Simulation summary

Task: estimate the r2SCAN+rVV10 result for the reaction Zr* + 4 F* + 2 HBr(g) → ZrF2Br2(g) + 2 HF(g) at the added Zr atom (originally bonded to 6 F) on β-ZrF4(100) slab with one ZrF4 unit added (simulation cell with a 1.54 nm² cross-section parallel to the surface) (remark: this method missed its lab check on which materials etch).
Answer: ΔE_overall per atom removed 2.39 eV

Q: What does ωB97M-V//r2SCAN+rVV10 give for the reaction Zr* + 4 F* + 4 SiI4(g) → Zr vacancy + ZrI4(g) + 4 SiFI3(g) at a top Zr atom (originally bonded to 6 F) on beta-ZrF4 (-111) (simulation cell with a 1.80 nm² cross-section parallel to the surface) (remark: r2SCAN+rVV10 missed its lab check on which materials etch)?
A: The ΔE_overall per atom removed is 1.82 eV.

Task: estimate the r2SCAN+rVV10 result for the reaction Ga* + 3 F* + C2H6(g) → GaF2(C2H5)(g) + HF(g) at the added Ga atom (originally bonded to 6 F) on GaF3 (01-12) with one GaF3 unit added (simulation cell with a 2.01 nm² cross-section parallel to the surface) (remark: this method missed its lab check on which materials etch).
Answer: ΔE_overall per atom removed 3.59 eV

Task: estimate the r2SCAN+rVV10 result for the reaction Hf* + 4 F* + CH3CN(g) → Hf vacancy + HfF4(CH3CN)(g) at a top Hf atom (originally bonded to 6 F; already out on the surface, 6.3 Å from its lattice site) on surface-fluorinated monoclinic HfO2(-111) (F coverage: 18.3 atoms/nm²) (reconstructed surface, 1.31 nm² cell) (remark: not checked against measurements; the surface has many rebuilt forms, and lower ones may exist; the surface is metastable, as it has a lower form).
Answer: ΔE_overall per atom removed 1.74 eV